Computed values

formula; symmetry; case; functional; remark; result
InGaZnO4 in the amorphous state; -; "Ga atom (bonded to 4 O; 2.69 Å from the defect) at interstitial H (charge +1; as a hydroxyl; nearest metals Zn at 2.3 Å, Zn at 2.4 Å, Zn at 2.5 Å, In at 2.5 Å and In at 2.7 Å)"; r²SCAN; "such values missed their lab check; a learned potential made the glass"; "quadrupole coupling C_Q of ⁷¹Ga 16.5 MHz; field-gradient asymmetry η 0.46"
W(110) with 0.9 F/nm² on the terrace; -; etch step *WF + *F → WF2(g) (the W is an adatom, and takes F from the terrace), 1.13 nm² slab cell; rev-vdW-DF2//r2SCAN+rVV10; "not checked against measurements; its electronic state is in doubt"; overall barrier (largest rise from any state to a later one, desorption included) 6.21 eV
AlN(10-10), with one NH2 on each top Al and one H on each top N; -; band of the symmetric N-H stretch of weakly hydrogen-bonded NH2 bonded to Al (3 modes per cell) at the reacting site before the step N-H* + Hf(NEtMe)4 → N-Hf(NEtMe)3* + HNEtMe, 0.9 nm² cell; GGA-PBEsol; -; harmonic wavenumber (intensity-weighted mean) 3309 cm-1
LuNi2Si2; I4/mmm; -; r²SCAN; not checked against measurements; "share of the projected density of states at the Fermi level (Lu s orbitals) 1 %; share of the projected density of states at the Fermi level (Lu d orbitals) 22 %; share of the projected density of states at the Fermi level (Ni s orbitals) 1 %; share of the projected density of states at the Fermi level (Ni p orbitals) 2 %; share of the projected density of states at the Fermi level (Ni d orbitals) 48 %; share of the projected density of states at the Fermi level (Si s orbitals) 2 %"
ditungsten nitride; I41/amd; titanium diffusion via vacancies, occupying the W lattice site, associated with a missing W atom; PBEsol on r2SCAN geometries; "not checked against measurements; may be off by 1 eV or more, as the host rearranges round the W vacancy; the host's order may not be its lowest"; solute-vacancy binding energy (positive if they attract) 1.33 eV
OH-terminated α-Al2O3(0001) with 15.3 bridging OH nm⁻²; -; band of the umbrella of SiH3 bonded to O (one mode per cell) at the reacting site after the step O-H* + SiH3(NSi2H6) → O-SiH3* + disilazane, 1.4 nm² per periodic cell; rev-vdW-DF2; "such values missed their lab check in r2SCAN+rVV10; the product may have lower forms"; harmonic wavenumber 1010 cm-1
amorphous oxide with a metal composition of In:Ga:Zn = 3:1:2; -; "Zn atom (neighbours O at 1.98, 2.00, 2.01 and 2.06 Å; H at 1.84 Å; nearest metal In at 2.91 Å; 1.84 Å from the defect) at interstitial H (charge 0; as H on metal; nearest metals Zn at 1.8 Å, In at 2.3 Å, In at 2.8 Å, Zn at 3.0 Å and Ga at 3.1 Å)"; LAK on r2SCAN geometries; "a learned potential made the glass; the structure isn't a minimum in HSE06; the isotropic part lacks core polarization; this form is never the stable one in HSE06"; "isotropic ⁶⁷Zn hyperfine coupling -44.7 MHz; principal ⁶⁷Zn hyperfine value (smallest in size) -32.5 MHz; principal ⁶⁷Zn hyperfine value (middle in size) -46.9 MHz; principal ⁶⁷Zn hyperfine value (largest in size) -54.6 MHz"
model of the nitrided Si(001)–SiO2 interface; -; "N dangling bond (backed by two Si) with Se in place of the N (charge 0; 2.1 Å into the amorphous SiO2 from the interface; nearest its centre are Se at 0.0 Å, Si at 2.2 Å and Si at 2.2 Å) in a stack"; PBEsol on HSE06 geometries; "atoms' shifts narrowly missed their lab check; one small model of the interface"; "initial-state Si 2p binding-energy shift caused by the defect (mean over 2 atoms 2.2 Å from the defect's centre) 0.30 eV; initial-state O 1s binding-energy shift caused by the defect (one atom 3.0 Å from the defect's centre, the 3rd highest in value of 3 sorts there) -0.17 eV; initial-state O 1s binding-energy shift caused by the defect (one atom 3.0 Å from the defect's centre, the 2nd highest in value of 3 sorts there) -0.01 eV; initial-state O 1s binding-energy shift caused by the defect (one atom 3.0 Å from the defect's centre, the highest in value of 3 sorts there) 0.14 eV; initial-state O 1s binding-energy shift caused by the defect (one atom 3.1 Å from the defect's centre, the lower in value of 2 sorts there) -0.10 eV; initial-state O 1s binding-energy shift caused by the defect (one atom 3.1 Å from the defect's centre, the higher in value of 2 sorts there) 0.06 eV"
H3PO4-assisted Si(NH2)3-NHSi(OH)3 + H2O reaction (aqueous Si–N cleavage, silicon nitride cluster model); -; 3 additional explicit H₂O, etchant at 1 mol L⁻¹, associative reaction path; r2SCAN-D4/SMD//B3LYP-D4; this method missed its lab check; "Gibbs energy of the seventh intermediate relative to the separated reactants (adduct, 25 °C) -81.3 kJ/mol; Gibbs energy of the eighth transition state relative to the separated reactants (H transfer, 25 °C) -66.9 kJ/mol; Gibbs energy of the eighth intermediate relative to the separated reactants (adduct, 25 °C) -64.2 kJ/mol; Gibbs energy of the ninth transition state relative to the separated reactants (H transfer, 25 °C) -54.6 kJ/mol; Gibbs energy of the ninth intermediate relative to the separated reactants (adduct, 25 °C) -53.4 kJ/mol; Gibbs energy of the tenth transition state relative to the separated reactants (Si-N breaks, 25 °C) -33.1 kJ/mol"
hydroxylated MgO(111), with 13.1 bridging OH per nm²; -; band of the O-H stretch of OH bonded to three Mg (12 modes per cell), 0.9 nm² per periodic cell; r2SCAN+rVV10; -; "mean length of the stretching bonds 0.954 Å; Cartesian force constant between the bond's two atoms (along the bond) 52.6 eV/Å²"
GaF3(01-12) with one added GaF3 unit; -; reaction Ga(hfac)3* → Ga(hfac)3(g) at the added Ga atom (originally bonded to 6 F), 2.01 nm² cell; RPBE//r2SCAN+rVV10; "not checked against measurements; a state may be metastable"; desorption energy of the etch product -1.75 eV
H2S on a chlorinated rutile TiO2(110) slab with 2.6 terminal and 2.6 bridging Cl per square nanometre; -; molecular adsorbate, areal density 0.87 nm⁻²; HSE06-D3//r2SCAN+rVV10; "not checked against measurements; depends on the slab's thickness"; adsorption energy (negative if bound) -1.02 eV
amorphous In-Ga-Zn oxide (In:Ga:Zn = 4:2:3); -; "Zn atom (bonded to 4 O; to 5 O without the defect; 2.31 Å from the defect) at an O vacancy holding one H (charge -1; as H on metal; the missing O was bonded to 3 In and 1 Zn; nearest metals In at 2.2 Å, In at 2.2 Å, Zn at 2.3 Å, In at 2.3 Å and Ga at 3.2 Å)"; r²SCAN; "not checked against measurements; a learned potential made the glass; it may ionize in a larger cell; metals trap two of the electrons, and in HSE06 such forms are almost never as stable as charge +1; without the cell's charged background, about 0.2 eV higher per unit of positive charge; with the core hole its sign may differ"; "initial-state Zn 1s binding-energy shift (relative to its element's mean in the defect-free film) 0.07 eV; initial-state Zn 1s binding-energy shift (relative to the same atom without the defect) 0.60 eV"
4H-silicon carbide; P63mc; S_{Si}, 4H polytype, charge -2, on the Si site with 4 C at 1.88 to 1.89 Å, atom: S with 3 C at 1.86 to 2.33 Å, part of the defect; PBEsol ΔSCF on r2SCAN geometries; such values missed their lab check, which had only other elements; core-level S 2p binding-energy shift (relative to S on C's site at charge +2) -2.81 eV
Cu(111) (clean surface); -; ordered monolayer of the sulfonic acid C6H6O3S (R-SO3H → RSO3* + ½ H2, R = phenyl), grafting density 5.21 molecules/nm², 2 per simulation cell; optB88-vdW on rev-vdW-DF2 geometries; not checked against measurements; reaction energy per molecule (from the uncoated surface and the gas, negative if favourable) -0.99 eV
hydroxylated ZrO2(-111) in the monoclinic phase, with 4.5 bridging OH/nm²; -; inhibitor layer of butylphosphonic acid (bound by BuPO3H2 + OH* → PC4H10O3* + H2O), surface cell area 1.33 nm², 0.8 molecules nm⁻²; r2SCAN+rVV10; -; "mean length of the O-Zr bonds to the surface 2.20 Å; mean Bader charge of a molecule's largest adsorbed fragment -0.76 e; change in the cell's dipole moment from the uninhibited surface (positive if its positive end points outward) 0.09 e Å"
polar orthorhombic (Pca21) Hf0.5Zr0.5O2 with Be on 3.12% of the cation sites and compensating vacancies on 1.56% of the O sites; -; (111) film at 0% biaxial strain, one quasi-random Zr16Hf15BeO63 cell, single domain, axis 1 the long one and 3 along the polarization as counted from fluorite; r²SCAN; not checked against measurements; "elastic constant C11 345 GPa; elastic constant C22 385 GPa; elastic constant C33 376 GPa; elastic constant C23 123 GPa; elastic constant C13 100 GPa; elastic constant C12 132 GPa"
tantalum nitride; Fm-3m; O randomly substituted for N, concentration 6% on the nitrogen sublattice, 2.9 per 100 sites overall; GGA-PBEsol; the perfect host distorts too; "typical distance from O to the nearest O 4.31 Å; typical distance from O to the nearest N 2.67 Å; typical distance from O to the nearest Ta 2.09 Å; typical distance from N to the nearest N 2.85 Å; typical distance from N to the nearest Ta 2.16 Å; typical distance from Ta to the nearest Ta 2.87 Å"
the reaction MoCpCl* → MoCl* + (Cp)* on Mo(110); -; -; rev-vdW-DF2; this method missed its lab check; activation barrier from the adsorbed reactant 0.46 eV
ferroelectric orthorhombic hafnium oxide; -; Li_{Hf}, chemical potentials referenced to the elemental phases; HSE06; "a hybrid suits this metal reservoir poorly; not checked against measurements"; "formation energy with Fermi level in mid gap 6.46 eV; most stable charge with Fermi level in mid gap -3 e; formation energy with Fermi level at valence band top (charge +1) 9.85 eV; formation energy with Fermi level at valence band top (charge 0) 10.91 eV; formation energy with Fermi level at valence band top (charge -1) 12.02 eV; formation energy with Fermi level at valence band top (charge -3) 15.57 eV"
the gas-phase dissociation SnH2(NHMe2)⁺ → SnH(NHMe2)⁺ + H; -; -; ωB97M-V//ωB97X-D3(BJ); not checked against measurements; dissociation energy at 0 K 1.60 eV
interstitial hydrogen close to the interface of a-HfO2 on 1L MoS2; -; site in a-HfO2 at 5.9 Å from interface no. 2, bound to 1 O in the +1 state and to 2 Hf in the -1 state; HSE06+D3(BJ); "one site in one model; one charge is only metastable; not converged with the cell's size; this method missed its lab check; includes rebonding"; mass-weighted displacement ΔQ between the charge states (+1/-1) 11.8 amu^½ Å
(Al, Ta) co-doped monoclinic ZrO2 (P21/c) with 6.25% Al and 6.25% Ta on the cation sites; -; +2% biaxial strain relative to the polar phase's (001) plane, lowest-energy orientation for this phase, one Zr28Al2Ta2O64 SQS cell; r2SCAN+rVV10; -; "density 5.968 g/cm³; effective polar phonon frequency 346 cm-1"
amorphous Ga2O3; -; "Ga atom (bonded to 4 O; 3.60 Å from the defect) at an O vacancy holding one H (charge -1; as H on metal; the missing O was bonded to 3 Ga; nearest metals Ga at 1.7 Å, Ga at 1.9 Å, Ga at 2.2 Å, Ga at 2.7 Å and Ga at 3.2 Å)"; LAK on r2SCAN geometries; "such values missed their lab check; a learned potential made the glass; metals trap two of the electrons, and in HSE06 such forms are almost never as stable as charge +1"; quadrupole coupling C_Q of ⁷¹Ga 4.1 MHz